Al₃YN₄ in Cm, No. 8, aluminum-site vanadium, an ordered alloy, on the 2a site with 4 N neighbours at a mean 1.95 Å by HSE06 => shortest V–N bond length, q = +2 1.74 angstrom, displacement of V from the lattice site in charge state +2 0.05 angstrom, shortest V–N bond length, q = +1 1.81 angstrom, displacement of V from the lattice site in charge state +1 0.06 angstrom, shortest V–N bond length, q = 0 1.93 angstrom, displacement of V from the lattice site in charge state 0 0.10 angstrom